{"formula": "orthorhombic Cs2Na2TiTe4", "sg": "C222", "xc": "r2SCAN+rVV10", "Te 5p orbital occupancy per atom": 4.9, "band center ε_5p − E_VBM of occupied Te states [eV]": -1.48}
{"formula": "tetragonal Zr5Si2As", "sg": "I4/mcm", "xc": "r2SCAN meta-GGA", "Zr 4d orbital occupancy per atom": 3.2, "centre of gravity of the occupied Zr 4d states with respect to the Fermi energy [eV]": -1.68, "Si 3p orbital occupancy per atom": 2.9, "centre of gravity of the occupied Si 3p states with respect to the Fermi energy [eV]": -2.94, "As 4s orbital occupancy per atom": 1.5, "centre of gravity of the occupied As 4s states with respect to the Fermi energy [eV]": -11.55}
{"formula": "ScNi4Ga2", "sg": "Fmmm", "xc": "r2SCAN meta-GGA", "Ga 4p orbital occupancy per atom": 2.5, "centre of gravity of the occupied Ga 4p states with respect to the Fermi energy [eV]": -3.85}
{"formula": "hexagonal Ba3GdRu2O9", "sg": "P63/mmc", "xc": "r2SCAN meta-GGA", "Ba 5p orbital occupancy per atom": 5.9, "band center ε_5p − E_VBM of occupied Ba states [eV]": -12.17, "Gd 5d orbital occupancy per atom": 1.3, "band center ε_5d − E_VBM of occupied Gd states [eV]": -3.77, "Gd 4f orbital occupancy per atom": 7.1, "band center ε_4f − E_VBM of occupied Gd states [eV]": -3.11}
{"formula": "tetragonal La5ZnTe4", "sg": "I4/m", "xc": "r2SCAN+rVV10", "Te 5s orbital occupancy per atom": 1.6, "centre of gravity of the occupied Te 5s states with respect to the Fermi energy [eV]": -12.02, "Te 5p orbital occupancy per atom": 4.4, "centre of gravity of the occupied Te 5p states with respect to the Fermi energy [eV]": -3.76}
{"formula": "monoclinic La3NiPt", "sg": "P21/m", "xc": "r2SCAN meta-GGA", "La 5d orbital occupancy per atom": 2.2, "centre of gravity of the occupied La 5d states with respect to the Fermi energy [eV]": -1.83, "La 4f orbital occupancy per atom": 0.2, "centre of gravity of the occupied La 4f states with respect to the Fermi energy [eV]": -1.82, "Ni 3d orbital occupancy per atom": 8.9, "centre of gravity of the occupied Ni 3d states with respect to the Fermi energy [eV]": -1.88}
{"formula": "lautarite calcium iodate", "sg": "P21/c", "xc": "r2SCAN meta-GGA", "I 5p orbital occupancy per atom": 2.2, "band center ε_5p − E_VBM of occupied I states [eV]": -4.85, "O 2p orbital occupancy per atom": 5.0, "band center ε_2p − E_VBM of occupied O states [eV]": -2.11}
{"formula": "tetragonal CeFeSi", "sg": "P4/nmm", "xc": "r2SCAN meta-GGA", "Si 3p orbital occupancy per atom": 2.9, "centre of gravity of the occupied Si 3p states with respect to the Fermi energy [eV]": -2.83}
{"formula": "Sc7Sn", "sg": "Fm-3m", "xc": "r2SCAN meta-GGA", "Sc 3d orbital occupancy per atom": 1.9, "centre of gravity of the occupied Sc 3d states with respect to the Fermi energy [eV]": -0.87, "Sn 5s orbital occupancy per atom": 1.4, "centre of gravity of the occupied Sn 5s states with respect to the Fermi energy [eV]": -7.70, "Sn 5p orbital occupancy per atom": 3.4, "centre of gravity of the occupied Sn 5p states with respect to the Fermi energy [eV]": -2.51}
{"formula": "monoclinic La3Rh7Sb4", "sg": "C2/m", "xc": "r2SCAN meta-GGA", "La 5d orbital occupancy per atom": 2.2, "centre of gravity of the occupied La 5d states with respect to the Fermi energy [eV]": -2.79, "La 4f orbital occupancy per atom": 0.2, "centre of gravity of the occupied La 4f states with respect to the Fermi energy [eV]": -1.93, "Rh 4d orbital occupancy per atom": 8.4, "centre of gravity of the occupied Rh 4d states with respect to the Fermi energy [eV]": -2.36}
{"formula": "hexagonal SmPtP", "sg": "P-6m2", "xc": "r2SCAN meta-GGA", "Sm 5d orbital occupancy per atom": 2.1, "centre of gravity of the occupied Sm 5d states with respect to the Fermi energy [eV]": -3.10, "Pt 5d orbital occupancy per atom": 9.0, "centre of gravity of the occupied Pt 5d states with respect to the Fermi energy [eV]": -3.89, "P 3p orbital occupancy per atom": 3.8, "centre of gravity of the occupied P 3p states with respect to the Fermi energy [eV]": -3.96}
{"formula": "hexagonal MgRh6GeAs3", "sg": "P-6m2", "xc": "r2SCAN meta-GGA", "As 4s orbital occupancy per atom": 1.6, "centre of gravity of the occupied As 4s states with respect to the Fermi energy [eV]": -12.39, "As 4p orbital occupancy per atom": 3.5, "centre of gravity of the occupied As 4p states with respect to the Fermi energy [eV]": -4.94}
{"formula": "triclinic Fe5V(PO4)6", "sg": "P1", "xc": "r2SCAN+U", "O 2p orbital occupancy per atom": 5.1, "band center ε_2p − E_VBM of occupied O states [eV]": -4.09}
{"formula": "Ca2MnSnCl8", "sg": "P2/m", "xc": "r2SCAN+U+rVV10", "Mn 3d orbital occupancy per atom": 5.2, "band center ε_3d − E_VBM of occupied Mn states [eV]": -3.31, "Sn 5s orbital occupancy per atom": 2.0, "band center ε_5s − E_VBM of occupied Sn states [eV]": -4.47, "Sn 5p orbital occupancy per atom": 1.3, "Cl 3p orbital occupancy per atom": 5.7}
{"formula": "cubic MgNiPdSn", "sg": "F-43m", "xc": "r2SCAN meta-GGA", "Ni 3d orbital occupancy per atom": 9.1, "centre of gravity of the occupied Ni 3d states with respect to the Fermi energy [eV]": -1.59, "Pd 4d orbital occupancy per atom": 9.5, "centre of gravity of the occupied Pd 4d states with respect to the Fermi energy [eV]": -3.70, "Sn 5s orbital occupancy per atom": 1.5, "centre of gravity of the occupied Sn 5s states with respect to the Fermi energy [eV]": -8.47}
{"formula": "monoclinic K3NbO(PO4)2", "sg": "P21/c", "xc": "r2SCAN meta-GGA", "K 3p orbital occupancy per atom": 6.0, "band center ε_3p − E_VBM of occupied K states [eV]": -11.21, "Nb 4d orbital occupancy per atom": 2.6, "band center ε_4d − E_VBM of occupied Nb states [eV]": -3.93, "P 3p orbital occupancy per atom": 1.1, "band center ε_3p − E_VBM of occupied P states [eV]": -4.68}